compound & theory & remark & result \\
\hline
Mg$_2$Si(110) [Fm-3m]/CaCN$_2$(01-12) [R-3m] interface & r²SCAN+rVV10 & - & work of interfacial separation 0.74 J/m^2; minimum distance across the interface d$_{min}$ 2.18 angstrom; interface dipole barrier 1.43 eV \\
HfN on 6H-SiC(0001) & r²SCAN with HSE06 band edges & this method failed its lab check & Schottky barrier height for electrons 1.13 eV; Schottky barrier height for holes 1.77 eV \\
amorphous Ho$_{0.7}$Al$_{0.3}$O$_{1.5}$–GaN interface & r²SCAN with hybrid band edges & a learned potential made the glass; this method failed a lab check: barrier for electrons; 4f levels left out & CBO (Ho$_{0.7}$Al$_{0.3}$O$_{1.5}$ relative to GaN) 1.572 eV \\
MgRh/β-Ga$_2$O$_3$(001) interface & r2SCAN meta-GGA & - & interfacial energy -0.82 J/m^2 \\
Fm-3m Pd(111) on I41/a NbO2(101) & r²SCAN+rVV10 & - & minimum distance across the interface d$_{min}$ 2.11 angstrom; interface dipole barrier 1.65 eV \\
Zr$_2$Ag/β-Ga$_2$O$_3$(001) interface & r2SCAN meta-GGA & - & interfacial energy -4.52 J/m^2 \\
MgTe$_2$(100) [Pa-3] covered by Mo$_2$N(001) [I4$_1$/amd] & r²SCAN+rVV10 with HSE06 band edges & this method failed a lab check: a barrier's change between two metals on one substrate & Schottky barrier height for electrons 0.25 eV; Schottky barrier height for holes 1.49 eV \\
CoPt(101) [P4/mmm]/Mg$_2$Si(111) [Fm-3m] interface & r²SCAN+rVV10 & - & minimum distance across the interface d$_{min}$ 2.47 angstrom; interface dipole barrier 2.27 eV \\
Pd(110) [Fm-3m]/Ga$_2$AsP(100) [P-4m2] [zincblende (110)] interface & r²SCAN+rVV10 & - & minimum distance across the interface d$_{min}$ 2.45 angstrom; interface dipole barrier 0.08 eV \\
GdSi$_2$/AlN(10-10) interface & r²SCAN with HSE06 band edges & this method failed its lab check; 4f levels left out & Schottky barrier height for electrons 2.42 eV; Schottky barrier height for holes 3.19 eV \\
Hf(0001)/ZnGa$_2$O$_4$(001) stack & r²SCAN+rVV10 with HSE06 band edges & the interface didn't stay intact & Schottky barrier height for electrons 0.25 eV \\
junction between Zn$_{0.6875}$Cd$_{0.3125}$S$_{0.8125}$Se$_{0.1875}$ and Mg$_{0.6875}$Hg$_{0.3125}$S grown on ZnSe(110) & HSE06 + SOC & - & CBO (Mg0.6875Hg0.3125S relative to Zn0.6875Cd0.3125S0.8125Se0.1875) -0.168 eV; VBO (Zn0.6875Cd0.3125S0.8125Se0.1875 relative to Mg0.6875Hg0.3125S) 0.296 eV; calculated energy gap of Zn$_{0.6875}$Cd$_{0.3125}$S$_{0.8125}$Se$_{0.1875}$ 2.461 eV; calculated energy gap of Mg0.6875Hg0.3125S 2.589 eV \\
amorphous Al$_2$O$_3$ with a largely disordered BeTa metal gate, with 7 interfacial O atoms per nm² & r2SCAN meta-GGA & a learned potential made the glass & vacuum work function of the electrode cleaved from the insulator 4.225 eV \\
Ag3In on AlSb(001) & r2SCAN meta-GGA & - & interfacial energy 0.64 J/m^2 \\
SrIn$_2$O$_4$(001) [Pnma] covered by IrO$_2$(110) [P4$_2$/mnm] & r²SCAN+rVV10 with HSE06 band edges & this method failed a lab check: a barrier's change between two metals on one substrate & Schottky barrier height for electrons 1.17 eV; Schottky barrier height for holes 2.32 eV \\
In0.125Al0.875N/GaN on AlN(0001) & HSE06 + SOC & - & CBO (GaN relative to In$_{0.125}$Al$_{0.875}$N) -0.580 eV; calculated energy gap of In$_{0.125}$Al$_{0.875}$N 4.462 eV; calculated energy gap of GaN 3.325 eV \\